With RPBE//rev-vdW-DF2, we obtain for the surface dissociation step N2H4(ad) → 2 NH2(ad) on ruthenium(10-15) an activation barrier relative to the adsorbed reactant of 0.27 eV and an ETS − E(gas-phase reactant) of -0.92 eV.

Calculations on the reaction CH3C(CH)CH* → CH3CCH* + CH* on Mo(110) with r2SCAN+rVV10//rev-vdW-DF2 (remark: the same calculation in rev-vdW-DF2 missed its lab check) yield an activation barrier relative to the adsorbed reactant of 0.24 eV.

With rev-vdW-DF2, we obtain for *Mo(HCl)(NH2) → *Mo(NH2) + *HCl on β-Mo2N(001) (Mo/N-terminated) (remark: this method missed its lab check; only an estimate, as no saddle converged; further bonds break past the saddle) an activation barrier relative to the adsorbed reactant of 0.37 eV.

Calculations on the dissociation step *CCHCHCCO → *CCHCHC + *CO on the (211) facet of Rh with RPBE//rev-vdW-DF2 yield an activation barrier relative to the adsorbed reactant of 0.66 eV.